CAM-B3LYP predicts that YGaN2 (P-4m2) (+1% uniaxial deformation along [100], cell otherwise fixed) has a computed band gap of 4.6 eV.
rev-vdW-DF2 gives TiMo5IrAg (Pmm2) a computed band gap of 0.0 eV.
DFT-HSE06 predicts that Cu3Ni3Sn2 (Fmmm) (biaxial ε_∥ = -1.5%, (100) plane) has a computed band gap of 0.0 eV.
HISS+SOC gives CdAt2 (P-3m1) a computed band gap of 1.5 eV.
MS1 predicts that MgCd3Te4 (I-42m) has a computed band gap of 1.4 eV.
HISS+SOC gives Hf3Ru2Ni (P4/mmm) a computed band gap of 0.0 eV.
DFT-HSE06 predicts that BaLaNi2Sb2 (P-3m1) has a computed band gap of 0.0 eV.
optB88-vdW gives La2Y2O4TeSe (Amm2) (biaxial ε_∥ = -1%, (001) plane) a computed band gap of 2.2 eV.
DFT-HSE06 predicts that RbNbS2 (P-6m2) (lattice fixed to that of KNbS2) has a computed band gap of 1.2 eV.
GW (G₀W₀@HSE06) predicts that CuSeO3 (P-1) (at 6 GPa) (remark: not the ground state) has a computed band gap of 4.6 eV. Measurements on CuSeO3 (phase not stated) at ambient pressure find a band gap of 3.9 eV.
DFT-r2SCAN gives Ti2TaMoNb2C6 (C2) (biaxial ε_∥ = -1.5%, (001) plane) a computed band gap of 0.0 eV.
DFT-HSE06 gives ordered Sr0.5Ba0.5O2 (C2) (lattice fixed to that of SrCaO4) a computed band gap of 4.3 eV.
r2SCAN-L predicts that Pd2AuGaSn (P3m1) has a computed band gap of 0.0 eV.
DSH gives GaInP2 (C2/m) a computed band gap of 1.1 eV. In experiments on GaInP2 (phase not stated), the band gap is 1.8 eV.
DFT (LDA) predicts that ZnIn4N4S (R3m) (biaxial ε_∥ = +2%, (0001) plane) has a computed band gap of 0.0 eV.
SCAN predicts that Sn2GeSi5 (P-42m) has a computed band gap of 0.4 eV.
DD-RSH-CAM gives RhAlI6 (C2) a computed band gap of 2.8 eV.
optPBE-vdW gives Pb2AlNbO6 (I4/m) a computed band gap of 2.7 eV.
GW (G₀W₀@r2SCAN) gives ordered Rb0.5Na0.5AgSeTe2 (C2) a computed band gap of 0.5 eV.
HSE06+D3(BJ) predicts that HfTi2Te6 (P-31m) has a computed band gap of 0.0 eV.
vdW-DF-C09 gives Ca2CdIBr5 (Cm) (uniaxially strained by -1.2% along [010]) a computed band gap of 2.6 eV.
DFT-HSE06 gives LaAlPAs (Cm) a computed band gap of 0.6 eV.
HISS predicts that A15 Ti3Au has a computed band gap of 0.0 eV. Experiment gives it a band gap of 0 eV (A15, a metal, no gap).
DFT-HSE06 predicts that MgHfPd (P4/nmm) has a computed band gap of 0.0 eV.